Compound  Symmetry  System  Method  Calculated energy gap [eV]  experiment
iron aluminum tin carbide (Fe6AlSnC2)  Fm-3m, No. 225  -  HISS  0.00  -
CsCaBiBr6  P312  -  r2SCAN0  5.44  -
B19 PtMo  -  +1% uniaxial strain parallel to [100]  r²SCAN  0.00  -
C8H10  P2_1/c, No. 14  at 3 GPa  HSE06+D3  5.03  -
radium strontium palladium oxide (RaSr2PdO5)  Immm, No. 71  -0.8% uniaxial strain parallel to [010]  r²SCAN  0.00  -
cubic Ti2MgO4  -  -3.6% isotropic strain within the (111) plane  GGA-PBEsol  0.00  -
magnesium indium selenide  P-42m, No. 111  -  B3LYP  2.16  -
C6H8I4Hg2N2  P-1  at 2 GPa  HSE06+D3  2.95  -
UPt4Sn intermetallic  F-43m, No. 216  -  HSE  0.00  -
francium chromium sulfide (FrCrS2)  R-3m, No. 166  ↑↑↓↓ spin order  r2SCANh  2.19  -
As2SSe2  C2/m, No. 12  -  r2SCAN+D3(BJ)  0.79  As2SSe2 (amorphous): optical gap 1.62 eV (298 K, glass; edge at 15% transmission, 0.178 cm thick (absorption about 8 cm-1), optical transmission)
L12 Pd3V  -  (001)-plane biaxial strain: +1%, cell clamped out of plane  rSCAN  0.00  -